- α-quartz SiO2 (space group P3221), C on O's site, charge -2, atom: Si with 3 O at 1.63 to 1.65 Å and 1 C at 1.78 Å, part of the defect: r2SCAN ground-state partial charge on silicon from Bader analysis 3.11 e, change in Si Bader charge relative to the perfect crystal -0.12 e